Calculated properties

compound & space group & method & reflectance at 450 nm [%] & reflectance at 550 nm [%] & reflectance at 633 nm [%] & reflectance at 650 nm [%] \\
\hline
hexagonal Zr$_4$AuC$_2$Sb & No. 187 & r2SCAN & 43 & 48 & 52 & 52 \\
Mg6ZnCrO8 & P4/mmm & r2SCAN+U & 7 & 5 & 4 & 4 \\
rhombohedral NiAu$_2$Bi$_4$ intermetallic & No. 166 & r2SCAN+rVV10 & 69 & 69 & 70 & 70 \\
orthorhombic barium rhodium phosphide Ba$_2$RhP & No. 38 & r2SCAN+rVV10 & 44 & 41 & 42 & 44 \\
tetragonal yttrium rhodium boride YRhB$_4$ & No. 139 & r2SCAN & 42 & 48 & 50 & 49 \\
Y3Au2Ga & P4/mmm & r2SCAN & 46 & 53 & 56 & 56 \\
rhombohedral BaAu$_6$Ga intermetallic & No. 166 & r2SCAN & 55 & 60 & 63 & 63 \\
orthorhombic thorium chromium boride ThCr$_2$B$_6$ & No. 71 & r2SCAN & 48 & 52 & 56 & 57 \\
DyNi4P2 & P4_2/mnm, #136 & r2SCAN & 40 & 48 & 53 & 54 \\
Ca2Zn2In & Cmmm & r2SCAN & 44 & 51 & 65 & 69 \\
orthorhombic ScAgZnSn intermetallic & No. 47 & r2SCAN & 52 & 55 & 54 & 54 \\
rhombohedral nickel cobalt selenide Ni$_3$Co$_3$Se$_8$ & No. 166 & r2SCAN & 49 & 53 & 52 & 52 \\
orthorhombic SrIr$_2$Ga$_5$ intermetallic & No. 71 & r2SCAN & 55 & 54 & 53 & 53 \\
orthorhombic lanthanum manganese carbide LaMn$_2$C$_2$ & No. 70 & r2SCAN & 43 & 46 & 46 & 47 \\
orthorhombic Y$_2$PtCuAl$_4$ intermetallic & No. 38 & r2SCAN & 52 & 54 & 56 & 57 \\
cubic Sc$_4$RhIn$_{12}$ intermetallic & No. 229 & r2SCAN & 60 & 56 & 57 & 58 \\
tetragonal V$_2$CrNi$_9$ intermetallic & No. 123 & r2SCAN & 69 & 68 & 66 & 66 \\
CaZn & Cmcm & r2SCAN & 65 & 71 & 76 & 76 \\
trigonal titanium niobium aluminum carbide TiNbAlC & No. 164 & r2SCAN & 46 & 42 & 48 & 49 \\
Y2Pd3Ag2 & C2/m & r2SCAN & 43 & 51 & 55 & 55 \\
monoclinic Sr$_3$Ni$_2$Sn$_4$ intermetallic & No. 12 & r2SCAN & 48 & 43 & 45 & 45 \\
monoclinic Hf$_6$C$_3$ON$_2$ & No. 12 & r2SCAN & 23 & 57 & 69 & 71 \\
cubic indium niobium sulfide InNb$_4$S$_8$ & No. 216 & r2SCAN & 37 & 35 & 32 & 31 \\
orthorhombic La$_2$GeSb & No. 63 & r2SCAN+rVV10 & 43 & 40 & 41 & 41 \\